Sn in Fm-3m / DFT-PBEsol / density ρ: 7.504 g/cc / mean nearest-neighbor separation: 3.337 Å / lattice constant a: 4.719 Å / smallest separation between any tin atom and another atom: 3.337 Å; vs lab value: Sn (white tin (β, body-centred tetragonal), I41/amd): density 7.3 g/cm³
TaTi3Si3Ge in Pmm2 / MACE-MPA-0 (machine-learned potential) (remark: without LO-TO splitting) / highest Γ-point phonon frequency: 369 cm-1